| compound | space group | functional | vacuum work function [eV] |
|---|---|---|---|
| AgCu₃O₄(301) surface | Pmmm, no. 47 | r2SCAN | 5.02 |
| V₃Ru(110) surface | Fm3̄m, no. 225 | r2SCAN | 4.68 |
| Zr₂W₃Os(101̄1) surface | R3̄m, no. 166 | r2SCAN | 3.02 |
| Hf₃Re₂N(211) surface | P4₁32, no. 213 | r2SCAN | 3.56 |